Simulation summary

Q: What does r2SCAN give for CoPt2Zn (Pmmm)?
A: The ηQ(Co) is 0.61, the EFG Vzz (Pt) is 19.3 ×10²¹ V/m² and the ηQ(Pt) is 0.02.